Calculated properties

Formula  Symmetry  System  Functional  Remark  Result
conversion of adsorbed BH3 to adsorbed BH2 plus adsorbed hydrogen on Ir(111) covered beforehand by 1.9 hfac per nm²  -  1.61 nm² cell, hfac: hexafluoroacetylacetonate  rev-vdW-DF2  not checked against measurements  surface reaction energy ΔE, each adsorbate in its own cell 0.05 eV
β-gallia  C2/m, monoclinic  Ir dopant on a Ga site (Ir_Ga), charge +2, spin 1, on the Ga site with 6 O at a mean 2.00 Å, about Cs symmetry, nucleus: O with 1 Ir at 1.91 Å and 2 Ga at 1.92 Å, 1.91 Å from the atom with the most spin  HSE06  -  p contribution to the site's PAW-sphere spin magnetisation 0.155 electrons
aqueous-phase [Pd(C3H2O4)(OH)(H2O)]−  -  square planar, singlet, ligand bound by 2 carboxyl O; ligand, in any protonation state: malonate  ωB97M-V/SMD//B3LYP-D4 with no outer waters  -  lowest palladium–carboxyl oxygen Wiberg bond order 0.31; maximum bond order (Wiberg) between Pd and a coordinated carboxyl O 0.38; Wiberg bond order of the Pd–hydroxide bond 0.48; Pd–OH2 Wiberg bond index 0.25
(101) surface of α-cristobalite SiO2 with a single-silanol density of 4.9 nm⁻²  -  etch step (*O)Si(CH3)3 + HF(g) + H2O(g) → *OH + H2O(g) + SiF(CH3)3(g) (HF breaking the last Si-O back bond, with H2O as the proton's relay), 1.63 nm² cell  RPBE//r²SCAN+rVV10  not checked against measurements  combined adsorption energy E_ads of both molecules in the pre-reaction complex (negative if favourable) -0.60 eV; ΣE(isolated products) − ΣE(isolated reactants) -0.52 eV; ΔE (separated reactants → adsorbed products) -0.84 eV; energy required to desorb both gaseous products 0.32 eV
Ru(acac)3* → Ru(acac)2* + acac* on Al-precovered Ru(10-15) (5.9 Al/nm²)  -  1.69 nm² cell, acac: acetylacetonate  RPBE//rev-vdW-DF2  a lower path, on which other bonds change too, may exist; the clean surface was searched harder than the layer; it binds differently on the clean surface  ΔEa,app (covered − clean), with gas-phase reference states 2.52 eV
Sb on Se's site in free-standing monolayer 1T-SnSe2  -  -  r²SCAN+rVV10  -  ground-state charge for electron chemical potential at midgap 1 e
amorphous SiO2 on amorphous InGaZnO4  -  O atom (bonded to 1 H at 1.02 Å, 1 Si at 1.67 Å and 1 In at 2.20 Å; bonded to the added H; 1.7 Å into the amorphous SiO2 from the interface) at an O vacancy with added H (charge +1; 1.3 Å into the amorphous SiO2 from the interface) in a stack  HSE06 ΔSCF  atoms' shifts narrowly missed their lab check; one small model of the interface; includes a wider rearrangement of the stack; atoms move off their sites; the passivant doesn't stay bonded at the defect; a lower structure may be missing  XPS binding-energy shift of O 1s from the same atom's defect-free value 1.39 eV
baddeleyite-type hafnium dioxide  -  Mg–Cu complex (Mg_Hf–Cu_i), charge +2, spin 1/2, about C1 symmetry, nucleus: Cu with 4 O at 1.81 to 1.84 Å, 1 Mg at 2.49 Å and 1 Hf at 2.65 Å, part of the defect, 3.57 Å from the atom with the most spin  HSE06  not checked against measurements  ⁶³Cu quadrupole coupling constant CQ 75.1 MHz; ηQ 0.04